Calculated properties

Formula  Symmetry  Case  Method  Remark  Result
monoclinic IrRu₄Ni₃  P2/m, monoclinic  -  r2SCAN  -  formation energy from the elements 0.15 eV atom⁻¹
rhombohedral Tl₂Ga₂S₃Se  R3m, rhombohedral  -  HSE06+D3(BJ)  -  formation energy from the elements -0.45 eV atom⁻¹
orthorhombic Au₄Ag₃  Immm, orthorhombic  -  PBEsol  without LO-TO splitting  highest Γ-point phonon frequency 160 1/cm
Ti4CoNi3Ge4  I-42m  -  r2SCAN  -  atomic volume 13.9 A^3/atom
tetragonal La₂Pd₃CuGa₄  P4̄m2, tetragonal  -0.8% uniaxial strain along [100]  PBEsol  doubtful  mean density of states in a window of roughly ±0.2 eV centred on E_F 0.629 states/eV per atom; elastic strain energy 0.362 meV atom⁻¹
monoclinic NiPd₅C₂  C2, monoclinic  -  r2SCAN  -  mean density of states in a window of roughly ±0.2 eV centred on E_F 0.420 states/eV per atom
tetragonal ordered Mg₀.₂₅Zn₀.₇₅Te  P4̄m2, tetragonal  -  PBEsol  -  incompressibility 46 GPa
triclinic FeTeCl₇  P1, triclinic  at 2 GPa  r2SCAN+D3(BJ)  doubtful  direction-averaged hole mass m_h (harmonic mean) 1.997 m_0